First-principles data

Formula, Symmetry, System, Functional, Result
Al2PAs, R3m, +0.5% biaxial strain in the (0001) plane, GFN1-xTB (tight binding), E(ε) − E(0) 0.481 meV per atom; mean in-plane stress σ∥ (positive = tensile) 0.714 GPa
tetragonal HfTiN2, P4/mmm, "+3.6% shear, axes [100] and [001]", PET-OMAD-S (machine-learned potential), E(ε) − E(0) 5.011 meV per atom; shearing stress 4.118 GPa
monoclinic TaNb3P4, C2, under biaxial strain of -3% in the (001) plane, r2SCAN+D3(BJ)-ATM, E(ε) − E(0) 44.47 meV per atom; mean in-plane stress σ∥ (positive = tensile) -15.98 GPa
cubic manganese monogermanide, P213, under biaxial strain of +1.5% in the (001) plane, MACE-MPA-0 (machine-learned potential), E(ε) − E(0) 4.609 meV per atom; mean in-plane stress σ∥ (positive = tensile) 3.549 GPa